Computed values

low-density a-InGaZnO$_{4}$ model with ρ = 4.75 g·cm⁻³, O atom (bonded to 2 In and 1 Ga at 1.85 to 2.16 Å), defect-free, quenched sample 7 by LAK on r2SCAN geometries (remark: such values missed their lab check; a learned potential made the glass) -> ¹⁷O quadrupolar coupling constant C_Q 4.95 MHz